DFT results

Crystal & Space group & System & Functional & Remark & net magnetic moment of the simulation cell (spin only) [μB] & Maximum site-projected spin moment [μB] \\
\hline
Al$_{3}$As$_{2}$Sb & P3m1, trigonal & Ge$_{\mathrm{Sb}}$, sublattice concentration 1/4 & PBE & doubtful: the moment doesn't fit the electron count, so bands are partly filled on this k-mesh & 0.512 & 0.039 \\